Simulation summary

With r2SCAN meta-GGA, we obtain for CsPd4CdP2 (P4/mmm) a ΔHf of -0.45 eV/atom.
With r2SCAN meta-GGA, we obtain for FrUTaO6 (Pnma) a ΔHf of -3.08 eV/atom.
With r²SCAN+rVV10, we obtain for GaAlBiSb (R3m) a ΔHf of -0.08 eV/atom.
Calculations on SbAsO4 (P21/m) with r²SCAN+rVV10 yield a ΔHf of -1.41 eV/atom.